Computed values

GFN1-xTB (tight binding) gives ZrGeSi4N8 (P1, triclinic) a bulk elastic modulus of 159 GPa.
rigid-ion Morse (force field) gives Li4SiGeO6 (Cm, monoclinic) a bulk elastic modulus of 71 GPa.
GFN1-xTB (tight binding) predicts that Ge7Si5 (R3) has a bulk elastic modulus of 75 GPa.
PBEsol gives ZnSiN2 (R3m) a bulk elastic modulus of 187 GPa.
LDA gives WSiC2 (P6_3mc, hexagonal) a bulk elastic modulus of 244 GPa.
PBEsol gives cubic CsHgCl3 a bulk elastic modulus of 34 GPa.
PBEsol gives Hf3ZrCN (Amm2) a bulk elastic modulus of 194 GPa.
PET-OMAD-S (machine-learned potential) predicts that TiSnSe4 (Imma) has a bulk elastic modulus of 36 GPa.